[PW6B95-D3(BJ)//ωB97X-D3(BJ)] gas-phase RhCl₃ + AlH(CH₃)₂ ligand-exchange product complex before dissociation into RhHCl₂ and Al(CH₃)₂Cl, 2S+1 = 1 (remark: not checked against measurements; a ground state's spin is unsure): enthalpy at 298 K relative to the separated reactants = -408.2 kJ/mol
[PBEsol + non-self-consistent spin-orbit coupling on rescaled r2SCAN geometries] MoP (P6̄m2), suspended (0001)-oriented film, 0.8 nm in thickness,, atomic layers: 5, termination: P on both faces: density of states at the Fermi level = 1.08 states/(eV atom)
[DFT-r2SCAN] hexagonal SiC (4H, P6₃mc) containing 7.6×10²⁰ Sb atoms/cm³ in place of 1.56% of the Si atoms, charge-neutral periodic doping, hexagonal site bonded to 4 carbon atoms, cell fixed to the undoped r2SCAN lattice, dopant site symmetry 3m, no spin-orbit interaction (remark: not checked against measurements; another form is close in energy, and other methods may prefer it): Fermi level above the conduction band edge = 0.283 eV
[HSE06 on r2SCAN geometries] amorphous oxide with a metal composition of In:Ga:Zn = 1:1:4, In atom (bonded to 5 O; 3.44 Å from the defect) at an O vacancy (charge 0; the missing O was bonded to 4 Zn; nearest metals Zn at 1.7 Å, Zn at 1.9 Å, Zn at 1.9 Å, Zn at 3.0 Å and In at 3.4 Å) (remark: such values missed their lab check, which had only other elements; a learned potential made the glass): quadrupole coupling C_Q of ¹¹⁵In = 222 MHz
[optB86b-vdW on r2SCAN geometries] ZrN (Fm3̄m), vacancy-assisted nickel migration, substitutional on the N site, paired with V_N (remark: not checked against measurements): solute-vacancy binding energy (positive if they attract) = 0.05 eV
[r2SCAN ΔSCF on r2SCAN+rVV10 geometries] Ir(111)-(2×2) with 0.25 ML of O in fcc sites, C atom (bonded to 4 C) of intact adsorbed dicobalt hexacarbonyl tert-butylacetylene, 0.98 nm⁻² coverage (remark: its lab check passed, but had no case like this; at best metastable, as a reacted form is lower): core-level C 1s binding energy (from the Fermi level, calibrated to one measured line) = 285.02 eV
[LAK + defect scattering theory] Ta (Im3̄m), molybdenum on a lattice site (remark: spin-orbit coupling would change it): residual resistivity in the dilute limit = 1.22 μΩ cm per at.%
[transition-state theory on optB88-vdW//r2SCAN+rVV10] bare TiN(100), reaction Mo(NMe2)4 → C8H23MoN4* + H* (by C-H scission, on the surface's metal atoms; Mo(NMe2)4 = tetrakis(dimethylamido)molybdenum) at a full inhibitor layer of acetic acid (bound by AcOH → C2H3O2* + ½ H2; 5.6 per nm²), 1.78 nm² cell, gas at 10 Pa (remark: not checked against measurements; from a constrained structure, not a true saddle; its electronic state is in doubt; the final products' energy is unknown; with estimated vibrations): log10 of the net rate per site in s⁻¹, ignoring competing reactions (150 °C) = -37.9, log10 of the net rate per site in s⁻¹, ignoring competing reactions (250 °C) = -32.0, log10 of the net rate per site in s⁻¹, ignoring competing reactions (350 °C) = -27.9
[HSE06 on r2SCAN geometries] InGaZnO₄ quenched into the amorphous state at 3 K ps⁻¹, O atom (bonded to 1 In, 1 Ga and 2 Zn; 3.96 Å from the defect) at interstitial H (charge -1; as H on metal; nearest metals Zn at 1.7 Å, In at 2.0 Å, Ga at 2.4 Å, Zn at 3.0 Å and Ga at 3.1 Å) (remark: such values missed their lab check; a learned potential made the glass; usually not the lowest form at this charge): quadrupole coupling C_Q of ¹⁷O = 3.22 MHz
[DFT-r2SCAN] Si dangling bond (backed by three Si) with added OH near the interface of HfO2 on Si(001), in the silicon, 0.6 Å away from interface 1 with HfO₂, top (001) face (remark: one site in one model; the site was built around H, so may be tight; a lower structure may be missing; not checked against measurements): binding energy (positive if bound) relative to a free OH radical (charge 0 before and after) = 4.35 eV, binding energy (positive if bound) relative to a free OH radical (Fermi level at the VBM of Si) = 4.35 eV, binding energy (positive if bound) relative to a free OH radical (Fermi level at mid-gap of Si) = 4.35 eV, binding energy (positive if bound) relative to a free OH radical (Fermi level at the CBM of Si) = 4.22 eV
[optB88-vdW//rev-vdW-DF2] dissociation of adsorbed PF₂ into PF* and F* on Si-terminated Mo₃Si(110) (remark: the same calculation in rev-vdW-DF2 missed its lab check): activation barrier from the adsorbed reactant = 0.33 eV
[transition-state theory on rev-vdW-DF2//r2SCAN+rVV10] bare (0001) face of ruthenium, reaction TiCl4 → TiCl3* + Cl* at a full inhibitor layer of aniline (bound by aniline → C6H6N* + ½ H2; 1.9 per nm²), lateral cell area 1.57 nm², under 10 Pa of gas (remark: not checked against measurements; the product can fall back, so it assumes a further step that takes 1 s; with estimated vibrations): log10 of the net rate per site in s⁻¹, ignoring competing reactions (150 °C) = 1.5, log10 of the net rate per site in s⁻¹, ignoring competing reactions (250 °C) = 1.4, log10 of the net rate per site in s⁻¹, ignoring competing reactions (350 °C) = 1.3
[HISS] β-Si₃N₄, zirconium atom occupying a silicon lattice site, overall spin moment 0 μB when the defect charge is 0, 1 μB when it is -1 (remark: such values missed their lab check): relaxation energy (charge 0, from the geometry of charge -1) = 0.91 eV, Huang Rhys factor (charge 0, from the geometry of charge -1) = 18, effective phonon energy (charge 0, along the 0/-1 configuration coordinate) = 44 meV, relaxation energy (charge -1, from the geometry of charge 0) = 0.82 eV, Huang Rhys factor (charge -1, from the geometry of charge 0) = 16, effective phonon energy (charge -1, along the 0/-1 configuration coordinate) = 42 meV
[LAK + Landauer transport] Cu at the Σ5 [001] symmetric tilt grain boundary with (310) boundary plane in fcc Rh, substituted for Rh, areal solute concentration 1.09 atoms/nm² (remark: the same calculation in r2SCAN missed its lab check on pure metals' clean boundaries; may not be converged): specific resistance added to the clean boundary's = 0.018 fΩ m², specific resistance = 0.521 fΩ m², mean electron reflection probability = 55.4 %, Landauer conductance per area = 1.063 ×10¹⁵ S/m²
[HSE06+rVV10 on r2SCAN+rVV10 geometries] one Hf atom on free-standing monolayer 1H-MoS2 with two neighbouring empty S columns (remark: not checked against measurements; a trap on the path costs more to leave; leaving the opening costs more): barrier to pass through the sheet from where it lands = 2.08 eV
[B2GP-PLYP-D3(BJ)//ωB97X-D3(BJ)] the gas-phase dissociative electron attachment e⁻ + InH2(iPr) → InH2⁻ + iPr (remark: not checked against measurements): thermochemical threshold energy at 0 K = 0.97 eV
[DFT-r2SCAN] Al-doped InGaZnO₄ (R3m, 25% of Ga sites substituted, 3.1×10²¹ cm⁻³), Ga and Zn ordered into separate layers, periodic impurities in the neutral charge state, lattice vectors from r2SCAN before doping, SOC off (remark: the same calculation in HSE06 missed its lab check): computed change in the band gap on doping (between the host-like band edges) = 0.137 eV
[RPA@PBEsol on r2SCAN+rVV10 geometries] vdW bilayer with a MoSe₂ lower layer and a MoSSe upper layer (inner S, central Mo, outer Se) stacked AbA CaC, anion positions in capital letters, lowest plane first, strained to remove the lattice mismatch (remark: not checked against measurements; sensitive to the layer spacing, which this method didn't relax): energy relative to AbA BcB stacking = 6.63 meV per unit cell
[ωB97M-V//r2SCAN+rVV10] fluorinated alpha-Al₂O₃(0001), 15.3 F/nm², reaction Al(CH3)2* + F* + CH4(g) → Al(CH3)3* + HF(g) at a top Al atom (originally bonded to 3 O and 3 F), 1.37 nm² supercell (remark: not checked against measurements): reaction energy of the ligand's uptake = 3.62 eV
[DFT-r2SCAN] quartz (SiO₂) (P3₂21), iridium atom occupying a silicon lattice site, charge state +1 (remark: such values missed their lab check): initial-state O 1s binding-energy shift from the perfect crystal (one atom 3.5 Å from the defect's centre) = 0.81 eV, initial-state O 1s binding-energy shift from the perfect crystal (one atom 3.6 Å from the defect's centre, the lower in value of 2 sorts there) = 0.70 eV, initial-state O 1s binding-energy shift from the perfect crystal (one atom 3.6 Å from the defect's centre, the higher in value of 2 sorts there) = 1.09 eV, initial-state O 1s binding-energy shift from the perfect crystal (one atom 3.7 Å from the defect's centre) = 0.72 eV, initial-state O 1s binding-energy shift from the perfect crystal (one atom 3.9 Å from the defect's centre) = 1.07 eV
[DFT (LDA)] Sn-doped tetragonal ZrO₂ (P42/nmc) with 12.5% of the cation sites substituted, zero pressure, one Zr₂₈Sn₄O₆₄ SQS (remark: not checked against measurements): shortest edge of the pseudocubic cell = 5.036 Å, middle edge of the pseudocubic cell = 5.039 Å, longest edge of the pseudocubic cell = 5.151 Å
[optB88-vdW//rev-vdW-DF2] *CH₃ → *CH₂ + *H on the Ni/Si-terminated NiSi(111) facet (remark: the same calculation in rev-vdW-DF2 missed its lab check): activation barrier from the adsorbed reactant = 1.56 eV
[scalar-relativistic r2SCAN] two-atom system of uncharged Ne and Sb in free space, ΔE = E_pair − ΣE_atom, lowest electronic state identified (remark: not checked against measurements): interaction energy (1.1 Å apart) = 56.39 eV, interaction energy (1.2 Å apart) = 35.73 eV, interaction energy (1.3 Å apart) = 23.05 eV, interaction energy (1.4 Å apart) = 15.22 eV, interaction energy (1.5 Å apart) = 10.33 eV, interaction energy (1.6 Å apart) = 7.236 eV
[DFT (LDA)] polar orthorhombic (Pca21) HfO2 with Sr on 6.25% of the cation sites and compensating vacancies on 3.12% of the O sites, stress-free, one quasi-random Hf30Sr2O62 cell (remark: not checked against measurements): mean optical permittivity = 5.04